Computed values

With RPBE on r2SCAN geometries, we obtain for Pt substituted at the Ti position in non-crystalline Ti₄₂Si₈N₅₀ (mean of the per-site values) (remark: not checked against measurements; a learned potential made the glass; some hops don't start from their lowest state; some hops differ from the host atom's; only 2 sites gave a value; sites were chosen for an easy hop of the host's atom) a binding energy to a neighboring Ti vacancy (positive = attractive) of -0.13 eV.
Calculations on Nb on Ti's site in amorphous TiB2 (mean over sites) with PBEsol on r2SCAN geometries (remark: not checked against measurements; a learned potential made the glass; sites were chosen for an easy hop of the host's atom) yield a binding energy to a neighboring Ti vacancy (positive = attractive) of 0.06 eV, a ΔE‡ for the hop into a neighboring Ti vacancy of 2.22 eV and a vacancy-mechanism activation energy referenced to Ti self-diffusion, ΔE_m − E_b with E_b positive for attraction of 0.42 eV.
Calculations on Pt substituted at the Ti position in non-crystalline Ti₃₈B₂₅N₃₇ (mean of the per-site values) with PBEsol on r2SCAN geometries (remark: not checked against measurements; a learned potential made the glass; some hops differ from the host atom's; sites were chosen for an easy hop of the host's atom) yield a binding energy to a neighboring Ti vacancy (positive = attractive) of -0.19 eV and a vacancy-mechanism activation energy referenced to Ti self-diffusion, ΔE_m − E_b with E_b positive for attraction of 0.16 eV.